* InGaS2, sheet, two layers, turned 180°, S over a hollow: PBE+D3 (remark: doubtful) electron affinity 4.83 eV
* AgAlSeS (space group I2_12_12_1), superlattice period 1 + 1: PET-OMAD-S (machine-learned potential) highest zone-centre vibration of the computed cell 417.3 cm⁻¹
* BAlAs2 (space group P3m1): DFT (LDA) energy of formation -0.01 eV per atom
* MgCdSeS (space group Pc), superlattice period 2 + 2: PET-OMAD-S (machine-learned potential) bulk modulus 53 GPa
* Al3P2As (space group Cm): DFT-PBEsol mean distance from Al to its 4 nearest neighbours 2.399 Å
* CaMg2Sb2 (space group P-3m1): DFT (r2SCAN) mean electron mass 0.31 electron masses
* Mo6AlIr (space group P-4m2), superlattice period 2 + 2: DFT (r2SCAN) volume 15.3 Å³ per atom
* ScTlS2 (space group R-3m): DFT-PBEsol energy of formation -1.41 eV per atom
* epsilon-TiH2: DFT-PBEsol lattice constant a 3.177 Å, lattice constant c 4.135 Å, density 3.968 g/cm³, mean distance to the nearest neighbour 1.895 Å, mean distance from Ti to its 8 nearest neighbours 1.895 Å [expt.: a = 4.44 Å (ε, face-centred tetragonal, face-centred tetragonal cell, cathodically formed hydride layer), density 3.91 g/cm³ (face-centred tetragonal)]
* MgCdCl4 (space group C2/m): PBE+D3(BJ) energy of formation -1.60 eV per atom
* Mg3In3Ge2 (space group Pm): DFT-PBEsol density of states within about 0.4 eV of the Fermi level 0.382 states/eV per atom
* FeRuCo3Ni3 (space group P-4m2), 1 + 1 superlattice: DFT-PBE density 9.262 g/cm³, mean distance to the nearest neighbour 2.505 Å, lattice constant a 3.600 Å, lattice constant c 7.051 Å, mean distance from Fe to its 12 nearest neighbours 2.514 Å, mean distance from Ru to its 12 nearest neighbours 2.543 Å